Simulation summary

At the DFT-r2SCAN level, an In atom (with a share of the trapped electrons; neighbours O at 2.27, 2.27, 2.29 and 2.40 Å; nearest metal Zn at 2.68 Å; 1.6 Å from the defect) at an O vacancy (charge 0; the missing O was bonded to 1 In and 3 Zn; nearest metals Zn at 1.6 Å, In at 1.6 Å, Zn at 2.3 Å, Zn at 3.0 Å and Zn at 3.1 Å) in low-density amorphous InGaZnO4 (4.75 g/cm³) (remark: a learned potential made the glass; includes a lasting rearrangement of the glass) shows a gain of s electrons in the atom's sphere (relative to the same atom without the defect) of 0.20.

According to r2SCAN+rVV10, the reaction C3H7Cl2Si* + H* → C3H8 + Cl2Si* at a full inhibitor layer of trichloro(propyl)silane (bound by Si(nPr)Cl3 + H* → SiC3H7Cl2* + HCl; 2.5 per nm²) on a-HfO2 slab with 6.7 surface OH per nm² (supercell area of 1.19 nm²) (remark: this method missed its lab check on layers' densities and losses; a lower path may exist; one patch of a glass that a learned potential made) has an activation barrier of 2.43 eV.

At the DFT-r2SCAN level, silicon on Ru sites in the RuAl(110) / Ta-terminated WC-type TaN(0001) coincidence interface (1 solute per 1.51 nm², 6:10 surface unit cell match, twist angle 24.7°, TaN strain 1.6% and -0.5%) (remark: this method missed its lab check; an idealized interface, with no sites tried inside the TaN; a lower, rearranged form isn't counted; the host has moments that may be an artifact; the conductor would break within itself first) shows a Rice-Wang change in the work of separation per solute atom (negative if embrittling) (solute on the RuAl fracture surface) of -1.44 eV and a change in the work of separation per area (solute on the RuAl fracture surface) of -0.15 J/m².

At the DFT (LDA) level, polar orthorhombic Hf0.5Zr0.5O2 (space group 29) with cation-site Gd at 6.25% and compensating O vacancies on 1.56% of the O sublattice (zero stress, single Hf15Zr15Gd2O63 SQS, single domain, axis 1 ∥ long axis, axis 3 ∥ P (fluorite reference)) (remark: not checked against measurements) shows a piezoelectric constant e33 of -1.60 C/m², a piezoelectric constant e31 of -0.96 C/m², a piezoelectric constant e32 of -1.52 C/m², a piezoelectric constant e15 of -0.11 C/m² and a piezoelectric constant e24 of 0.72 C/m².

According to DFT-r2SCAN, an O atom (of a hydroxyl; neighbours In at 2.20 Å (which has 6 O), In at 2.21 Å (5 O), In at 2.36 Å (5 O); H at 0.989 Å; 0.99 Å from the defect) at interstitial H (charge -1; as a hydroxyl; nearest metals In at 2.2 Å, In at 2.4 Å, In at 2.5 Å, In at 3.0 Å and In at 3.4 Å) in amorphous In2O3 (remark: not checked against measurements; a learned potential made the glass; it may ionize in a larger cell; metals trap two of the electrons, and in HSE06 such forms are almost never as stable as charge +1; without the cell's charged background, about 0.2 eV higher per unit of positive charge; with the core hole its sign may differ) has an initial-state O 1s binding-energy shift (relative to its element's mean in the defect-free film) of 0.73 eV and an initial-state O 1s binding-energy shift (relative to the same atom without the defect) of 0.51 eV.

According to optB88-vdW//rev-vdW-DF2, the reaction Ti(CH3CH(CH2)CH3)I3* + H* → TiI3* + CH3CH(CH3)CH3* on Al-terminated γ-TiAl(110) (remark: the same calculation in rev-vdW-DF2 missed its lab check; a lower path, on which other bonds change too, may exist) has an activation barrier from the separately adsorbed reactants of 1.54 eV.

According to DFT-r2SCAN, polar o-ZrO2 co-doped on the cation sublattice with Ba (3.12%) and Nb (6.25%) (relaxed lattice parameters and positions (zero stress), one Zr29Nb2BaO64 SQS, no configurational averaging) (remark: not checked against measurements) has a lattice constant a of 5.307 Å, a lattice constant b of 5.089 Å and a lattice constant c of 5.118 Å.

At the RPBE//PBE0-D3(BJ) level, the gas-phase reaction Al(C2H5)2(acac) → Al(C2H5)2 + acac (acac: acetylacetonate) (remark: not checked against measurements) shows a reaction enthalpy at 298 K of 489.9 kJ/mol.

At the scalar-relativistic ωB97M-V level, a neutral K atom interacting with a neutral Hg atom in vacuum (lowest electronic state found, relative to the separated-atom limit) (remark: not checked against measurements) shows an interaction energy (1.3 Å apart) of 52.27 eV, an interaction energy (1.4 Å apart) of 36.36 eV, an interaction energy (1.5 Å apart) of 25.64 eV, an interaction energy (1.6 Å apart) of 18.34 eV, an interaction energy (1.8 Å apart) of 9.762 eV and an interaction energy (2 Å apart) of 5.419 eV.

At the DFT-HSE06 level, interstitial H near the Al2O3/GaN(0001) interface (z = 0.6 Å into the a-Al2O3 from interface 1, GaN Ga face (0001) against amorphous Al2O3, coordination 1 O (q = +1) and 1 Al (q = -1)) (remark: one site in one model; its depth differs with its charge; this method missed its lab check; includes rebonding) shows a mass-weighted displacement ΔQ between the charge states (+1/-1) of 6.9 amu^½ Å.

At the DFT-r2SCAN level, wurtzite AlN with 4.17% B on the cation sublattice (+3% biaxially strained (0001) film, disorder represented by a single Al46B2N48 SQS, concerted polarization flip through the flat-layered hexagonal structure) (remark: not checked against measurements) shows a switching barrier of 239.6 meV per formula unit and an energy of the reversed state relative to the start, with the dopants left in place of 0.0 meV per formula unit.

At the r2SCAN+rVV10 level, aluminum (100) surface, bare before adsorption, with 18.9 × 10¹⁴ Cl atoms/cm² adsorbed (cell area 1.27 nm²) (remark: a rebuilt layer, which a real surface needn't reach) shows a number of broken back bonds in the cell of 56.

At the LAK on r2SCAN geometries level, a Ga atom (bonded to 4 O; 3.25 Å from the defect) at an O vacancy (charge 0; the missing O was bonded to 1 In, 1 Ga and 2 Zn; nearest metals Ga at 1.7 Å, Zn at 1.8 Å, Zn at 1.9 Å, In at 2.6 Å and Ga at 3.3 Å) in amorphous In-Ga-Zn oxide (In:Ga:Zn = 3:1:2) (remark: such values missed their lab check; a learned potential made the glass) shows a quadrupole coupling C_Q of ⁷¹Ga of -11.2 MHz.

At the unimolecular rate theory on PBE0-D3(BJ) level, gaseous Hacac (10 Pa in 100 Pa of N2, Hacac: acetylacetone (enol)) (remark: the same calculation in ωB97M-V missed its lab check on main-group rates; faster routes may be missing) shows a log10 of an upper bound on the total one-step unimolecular decomposition rate in s⁻¹ (100 °C) of -33.4, a log10 of an upper bound on the total one-step unimolecular decomposition rate in s⁻¹ (200 °C) of -22.4, a log10 of an upper bound on the total one-step unimolecular decomposition rate in s⁻¹ (300 °C) of -15.3, a log10 of an upper bound on the total one-step unimolecular decomposition rate in s⁻¹ (400 °C) of -10.2 and a temperature at which an upper bound on the total one-step unimolecular decomposition rate reaches 0.01 s⁻¹ of 670 °C.

According to DFT-r2SCAN, Y-doped antipolar orthorhombic Pbca Hf0.5Zr0.5O2 with 6.25% Y on the cation sites and 1.56% charge-compensating O vacancies on the O sites (on a (111) polar-phase template at +2% epitaxial strain, in its own energetically favored orientation, one Hf15Zr15Y2O63 quasirandom configuration) (remark: not checked against measurements) has an energy relative to the polar Pca21 film of -4.7 meV per formula unit.

At the DFT-r2SCAN level, an O atom (bonded to 2 Ga and 1 Zn; 2.77 Å from the defect) at an O vacancy holding two H (charge +2; as one H on metal and a hydroxyl; the missing O was bonded to 2 Ga and 2 Zn; nearest metals Ga at 1.8 Å, Zn at 2.2 Å, Ga at 2.3 Å, Zn at 2.5 Å and Ga at 3.2 Å) in amorphous Ga-Zn oxide (Ga:Zn = 5:1) (remark: such values missed their lab check; a learned potential made the glass) shows a quadrupole coupling C_Q of ¹⁷O of 5.60 MHz and a field-gradient asymmetry η of 0.58.